Calculated properties

According to r2SCAN+rVV10, lead(111) in contact with β-gallia-type alumina(100) has an interface distance d_int of 3.27 Å.